DFT results

C11H10O3 (#4) was studied in r2SCAN+rVV10, where its conduction-band density-of-states effective mass equals 5.7 m_0, its effective density of states in the conduction band at 300 K equals 3.4e+20 cm^-3, its energy separation between the two lowest conduction bands equals 0.21 eV, its effective mass of a hole (m*h) equals 1.9 m_0, its density-of-states mass md* for holes equals 2.1 m_0 and its hole effective density of states (Nv) at 300 K equals 7.6e+19 cm^-3. AlPtSc (#62) was studied in r2SCAN, where its Al quadrupolar coupling constant CQ (absolute value) equals 5.05 MHz and its highest-frequency Al NQR line equals 1.37 MHz. MoTiN2 (#123) was studied in HSE06, where its maximum absolute local magnetic moment on Mo (atomic-sphere integration) equals 1.07 μ_B. Ti3CoBa8Si8O32 (#75) was studied in r2SCAN+U, where its total magnetic moment per atom equals 0.10 μB/atom.